Computed values

[r2SCAN+rVV10 with HSE06 band edges] P63/mmc MoTe2(0001) on R-3 NaBiO3(0001): ΔEv (MoTe₂ relative to NaBiO₃) = 2.11 eV, ΔEc (MoTe₂ relative to NaBiO₃) = 0.68 eV
[r2SCAN+rVV10 with dielectric-dependent hybrid r2SCAN band edges] F-43m InAs(110) on I-42d ZnSnSb2(110) (remark: not checked against measurements): ΔEv (InAs relative to ZnSnSb₂) = -0.61 eV, ΔEc (InAs relative to ZnSnSb₂) = -0.64 eV
[r2SCAN+rVV10 with HSE06 band edges] Fd3̄m La₂Zr₂O₇(110)/F4̄3m SiC(110) heterostructure: ΔEv (La₂Zr₂O₇ relative to SiC) = -1.39 eV, ΔEc (La₂Zr₂O₇ relative to SiC) = 1.93 eV
[r2SCAN+rVV10 with HSE06 band edges] P4₂/mnm GeO₂(100)/P4/nmm PrOBr(001) heterostructure (remark: 4f levels left out): ΔEv (GeO₂ relative to PrOBr) = -1.72 eV, ΔEc (GeO₂ relative to PrOBr) = -3.35 eV
[r2SCAN+rVV10 with HSE06 band edges] P3₁21 Te(101̄0)/P2₁2₁2 As₂SO₆(001) heterostructure: ΔEv (Te relative to As₂SO₆) = 3.18 eV, ΔEc (Te relative to As₂SO₆) = -2.13 eV
[r2SCAN+rVV10 with HSE06 band edges] Fm3̄m MnS(100)/F4̄3m InAs(110) heterostructure: ΔEv (MnS relative to InAs) = 0.01 eV, ΔEc (MnS relative to InAs) = 2.53 eV
[r2SCAN+rVV10 with HSE06 band edges] F4̄3m BP(110)/Cmcm SnSe(010) heterostructure: ΔEv (BP relative to SnSe) = -0.55 eV, ΔEc (BP relative to SnSe) = 0.91 eV
[r2SCAN+rVV10 with HSE06 band edges] Pnma Sr₂Si(001)/P4₂/mmc PtS(112) heterostructure: ΔEv (Sr₂Si relative to PtS) = 0.56 eV, ΔEc (Sr₂Si relative to PtS) = -0.21 eV
[r2SCAN+rVV10 with HSE06 band edges] Pnma NdGaO₃(100)/F4̄3m SiC(110) heterostructure (remark: 4f levels left out): ΔEv (NdGaO₃ relative to SiC) = -2.49 eV, ΔEc (NdGaO₃ relative to SiC) = 0.96 eV
[r2SCAN+rVV10 with HSE06 band edges] C2/c Nb₂O₅(100)/Fddd Ag₂SO₄(001) heterostructure: ΔEv (Nb₂O₅ relative to Ag₂SO₄) = -1.15 eV, ΔEc (Nb₂O₅ relative to Ag₂SO₄) = -0.21 eV
[r2SCAN+rVV10 with HSE06 band edges] Immm Rb₂PtS₂(011)/P6₃mc CdS(101̄0) heterostructure: ΔEv (Rb₂PtS₂ relative to CdS) = 1.81 eV, ΔEc (Rb₂PtS₂ relative to CdS) = 2.02 eV
[HSE06 hybrid DFT] I4̄2d CuAlSe₂(110)/I4̄2d ZnSiAs₂(110) heterostructure (remark: not checked against measurements): ΔEv (CuAlSe₂ relative to ZnSiAs₂) = -0.55 eV, ΔEc (CuAlSe₂ relative to ZnSiAs₂) = 0.07 eV
[r2SCAN+rVV10 with HSE06 band edges] P21/c Ba3As14(001) on Cmce P(010): ΔEv (Ba₃As₁₄ relative to P) = -1.54 eV, ΔEc (Ba₃As₁₄ relative to P) = -0.17 eV
[r2SCAN+rVV10 with HSE06 band edges] R3̄c Ga₂O₃(011̄2)/I4̄2d CuBS₂(101) heterostructure: ΔEv (Ga₂O₃ relative to CuBS₂) = -2.21 eV, ΔEc (Ga₂O₃ relative to CuBS₂) = -0.31 eV
[r2SCAN+rVV10 with HSE06 band edges] P6₃/mmc BN(0001)/Cmc2₁ Ag₂GeS₃(010) heterostructure: ΔEv (BN relative to Ag₂GeS₃) = -0.69 eV, ΔEc (BN relative to Ag₂GeS₃) = 3.20 eV
[r2SCAN+rVV10 with HSE06 band edges] F4̄3m AlSb(110)/F4̄3m BP(110) heterostructure: ΔEv (AlSb relative to BP) = 0.17 eV, ΔEc (AlSb relative to BP) = -0.22 eV